Relaxed structures from a DFT study of Pt(MeCp)Me3 adsorbed on bare Ru(0001)

They can include metastable forms and reference structures, such as a clean host or a free molecule. Learned potentials proposed many of the starting structures, and made any amorphous part.

A slab (C9H16PtRu64), relaxed in r2SCAN+rVV10 with the first 32 atoms held:
90
Lattice="10.788 0 0 -5.394 9.3427 0 0 0 27" pbc="T T F"
Ru 0 1.557 5
Ru 2.697 1.557 5
Ru 5.394 1.557 5
Ru 8.091 1.557 5
Ru -1.349 3.893 5
Ru 1.349 3.893 5
Ru 4.045 3.893 5
Ru 6.743 3.893 5
Ru -2.697 6.229 5
Ru 0 6.229 5
Ru 2.697 6.229 5
Ru 5.394 6.229 5
Ru -4.045 8.564 5
Ru -1.349 8.564 5
Ru 1.349 8.564 5
Ru 4.045 8.564 5
Ru 1.349 0.779 7.126
Ru 4.045 0.779 7.126
Ru 6.743 0.779 7.126
Ru 9.44 0.779 7.126
Ru 0 3.114 7.126
Ru 2.697 3.114 7.126
Ru 5.394 3.114 7.126
Ru 8.091 3.114 7.126
Ru -1.349 5.45 7.126
Ru 1.349 5.45 7.126
Ru 4.045 5.45 7.126
Ru 6.743 5.45 7.126
Ru -2.697 7.786 7.126
Ru 0 7.786 7.126
Ru 2.697 7.786 7.126
Ru 5.394 7.786 7.126
Ru 5.396 1.553 9.239
Ru 8.106 1.561 9.246
Ru -1.342 3.886 9.239
Ru 4.047 3.894 9.242
Ru 6.758 3.885 9.242
Ru -2.685 6.229 9.241
Ru 2.708 6.217 9.245
Ru -4.035 8.557 9.243
Ru 1.355 8.556 9.244
Ru 4.057 8.563 9.247
Ru 2.707 1.55 9.255
Ru -0.002 1.558 9.25
Ru 1.356 3.888 9.256
Ru 0.009 6.226 9.26
Ru 5.405 6.228 9.259
Ru -1.344 8.557 9.251
Ru 6.77 0.75 11.28
Ru 1.381 0.788 11.285
Ru 4.004 0.767 11.282
Ru 9.419 0.758 11.334
Ru 0.019 3.125 11.286
Ru 2.685 3.121 11.292
Ru 5.369 3.081 11.316
Ru 1.36 5.41 11.286
Ru 4.04 5.43 11.283
Ru -1.32 5.456 11.282
Ru 6.759 5.472 11.336
Ru -2.705 7.798 11.288
Ru -0.001 7.789 11.318
Ru 2.711 7.788 11.292
Ru 5.421 7.786 11.281
Ru 8.064 3.182 11.365
C 6.684 2.902 13.172
H 5.541 3.003 13.215
C 7.45 4.133 13.249
H 6.886 5.122 13.271
H 0.083 7.708 13.319
H 5.238 8.823 13.63
Pt 2.449 9.241 13.559
H -0.376 1.252 13.682
H 3.913 6.852 13.71
H 5.074 0.055 13.812
H -0.655 5.216 13.848
C 9.937 0.289 13.9
H 2.167 6.485 13.854
C 0.455 8.627 13.864
C 2.94 7.236 14.03
C 7.241 1.938 14.176
C 8.465 3.954 14.293
C -1.349 5.005 14.679
C 8.316 2.707 14.817
H 6.48 1.562 14.867
H -1.852 5.949 14.909
H 0.461 8.23 14.89
H 9.842 0.246 14.997
H 2.995 7.42 15.115
H -0.751 4.701 15.539
H 8.932 2.314 15.616

A slab (C9H16PtRu64), relaxed in rev-vdW-DF2 with the first 32 atoms held:
90
Lattice="10.8452 0 0 -5.4226 9.3922 0 0 0 27.1431" pbc="T T F"
Ru 0 1.565 5.026
Ru 2.711 1.565 5.026
Ru 5.423 1.565 5.026
Ru 8.134 1.565 5.026
Ru -1.356 3.914 5.026
Ru 1.356 3.914 5.026
Ru 4.066 3.914 5.026
Ru 6.779 3.914 5.026
Ru -2.711 6.262 5.026
Ru 0 6.262 5.026
Ru 2.711 6.262 5.026
Ru 5.423 6.262 5.026
Ru -4.066 8.609 5.026
Ru -1.356 8.609 5.026
Ru 1.356 8.609 5.026
Ru 4.066 8.609 5.026
Ru 1.356 0.783 7.164
Ru 4.066 0.783 7.164
Ru 6.779 0.783 7.164
Ru 9.49 0.783 7.164
Ru 0 3.131 7.164
Ru 2.711 3.131 7.164
Ru 5.423 3.131 7.164
Ru 8.134 3.131 7.164
Ru -1.356 5.479 7.164
Ru 1.356 5.479 7.164
Ru 4.066 5.479 7.164
Ru 6.779 5.479 7.164
Ru -2.711 7.827 7.164
Ru 0 7.827 7.164
Ru 2.711 7.827 7.164
Ru 5.423 7.827 7.164
Ru -0.003 1.565 9.3
Ru 2.719 1.558 9.301
Ru 5.423 1.561 9.289
Ru 8.147 1.57 9.293
Ru -1.35 3.907 9.288
Ru 1.362 3.909 9.303
Ru 4.067 3.916 9.289
Ru 6.793 3.905 9.289
Ru -2.7 6.262 9.288
Ru 0.008 6.259 9.306
Ru 2.722 6.252 9.295
Ru 5.431 6.261 9.304
Ru -4.058 8.603 9.29
Ru -1.353 8.604 9.298
Ru 1.361 8.603 9.29
Ru 4.077 8.608 9.296
Ru 1.385 0.791 11.346
Ru 4.025 0.773 11.343
Ru 6.803 0.754 11.343
Ru 0.016 3.142 11.348
Ru 1.365 5.441 11.348
Ru -1.326 5.486 11.341
Ru 4.063 5.461 11.344
Ru -2.721 7.839 11.349
Ru 5.452 7.823 11.342
Ru 9.465 0.763 11.398
Ru 2.7 3.137 11.353
Ru 5.396 3.1 11.375
Ru 8.11 3.195 11.428
Ru 6.792 5.502 11.393
Ru -0.002 7.825 11.377
Ru 2.727 7.834 11.359
C 6.715 2.928 13.235
H 5.564 3.04 13.283
C 7.491 4.161 13.315
H 6.922 5.158 13.333
H 0.113 7.745 13.383
Pt 2.479 9.311 13.63
H -0.423 1.33 13.821
H 5.279 8.946 13.755
H 5.119 0.049 13.895
H 3.988 6.964 13.866
C 0.48 8.669 13.94
C 9.982 0.344 14.037
H -0.671 5.246 13.956
H 2.237 6.549 13.968
C 2.993 7.32 14.172
C 7.257 1.969 14.255
C 8.489 3.986 14.381
C -1.38 5.034 14.785
H 6.484 1.57 14.931
C 8.321 2.738 14.916
H -1.885 5.988 15.013
H 0.498 8.261 14.971
H 9.868 0.286 15.139
H 3.011 7.516 15.263
H 8.918 2.349 15.741
H -0.79 4.723 15.658

A slab (C9H16PtRu64), relaxed in vdW-DF2 with the first 32 atoms held:
90
Lattice="11.1785 0 0 -5.5893 9.6809 0 0 0 27.9774" pbc="T T F"
Ru 0 1.613 5.181
Ru 2.795 1.613 5.181
Ru 5.589 1.613 5.181
Ru 8.384 1.613 5.181
Ru -1.398 4.034 5.181
Ru 1.398 4.034 5.181
Ru 4.191 4.034 5.181
Ru 6.987 4.034 5.181
Ru -2.795 6.455 5.181
Ru 0 6.455 5.181
Ru 2.795 6.455 5.181
Ru 5.589 6.455 5.181
Ru -4.191 8.874 5.181
Ru -1.398 8.874 5.181
Ru 1.398 8.874 5.181
Ru 4.191 8.874 5.181
Ru 1.398 0.807 7.384
Ru 4.191 0.807 7.384
Ru 6.987 0.807 7.384
Ru 9.782 0.807 7.384
Ru 0 3.227 7.384
Ru 2.795 3.227 7.384
Ru 5.589 3.227 7.384
Ru 8.384 3.227 7.384
Ru -1.398 5.647 7.384
Ru 1.398 5.647 7.384
Ru 4.191 5.647 7.384
Ru 6.987 5.647 7.384
Ru -2.795 8.068 7.384
Ru 0 8.068 7.384
Ru 2.795 8.068 7.384
Ru 5.589 8.068 7.384
Ru -0.005 1.615 9.583
Ru 2.799 1.605 9.586
Ru 5.597 1.609 9.573
Ru 8.391 1.62 9.597
Ru -1.4 4.023 9.59
Ru 1.399 4.032 9.578
Ru 4.198 4.03 9.581
Ru 7.006 4.016 9.585
Ru 2.796 6.44 9.572
Ru -2.789 6.452 9.569
Ru 0.009 6.455 9.585
Ru 5.597 6.456 9.59
Ru -4.186 8.872 9.576
Ru -1.395 8.872 9.576
Ru 1.402 8.876 9.582
Ru 4.197 8.872 9.573
Ru 1.426 0.818 11.692
Ru 4.168 0.811 11.692
Ru 7.005 0.778 11.727
Ru 9.758 0.764 11.737
Ru 0.019 3.221 11.697
Ru 2.788 3.23 11.703
Ru 5.539 3.234 11.681
Ru 1.405 5.617 11.685
Ru 4.199 5.624 11.688
Ru -1.375 5.674 11.686
Ru 6.958 5.658 11.692
Ru -2.802 8.069 11.695
Ru -0.018 8.067 11.7
Ru 2.796 8.079 11.709
Ru 5.618 8.063 11.691
Ru 8.392 3.286 11.824
H 7.404 4.781 13.983
H -0.695 5.486 14.041
C 7.996 3.869 14.109
H 0.226 8.139 14.123
Pt 2.796 9.347 14.117
H 6.268 2.43 14.347
H 5.583 8.854 14.308
H -0.244 0.942 14.385
H 5.657 0.176 14.569
C 7.293 2.676 14.58
C 4.919 9.655 14.646
H 2.289 6.747 14.744
H 4.061 7.004 14.677
C 0.702 8.976 14.659
C -1.966 3.966 14.941
C -1.067 5.163 15.027
C 3.107 7.416 14.996
H -1.598 6.025 15.449
C 8.086 2.05 15.552
H -0.189 4.964 15.647
H 0.757 8.676 15.711
H 4.836 9.594 15.737
C 9.263 2.853 15.759
H 3.116 7.632 16.066
H 7.771 1.237 16.19
H -1.133 2.636 16.473
